First-principles data

BaMoO₈P₂ in P-1, no. 2
functional: r2SCAN+U
compression modulus: 66 GPa

Mn₄S₈Zn in R-3m, no. 166
functional: r2SCAN meta-GGA
compression modulus: 52 GPa